Compound, Space group, Method, G-modulus [GPa], Young's modulus [GPa]
HgMnTe3O12, P2/c, r²SCAN+U, 28, 73
HgZn3Se3S, Cm, r²SCAN+rVV10, 25, 67
Ti7Cl16, P21/c, r²SCAN+U, 10, 25
K4WO5, I4, DFT-r2SCAN, 14, 36
NaNiCoO4, C2/m, r²SCAN+U+rVV10, 51, 127
GaAl2Se3, P-3, r²SCAN+D4, 16, 41
SrScC3, C2/m, r²SCAN+rVV10, 35, 89
RbInTe2, I4/mcm, r²SCAN+rVV10, 13, 32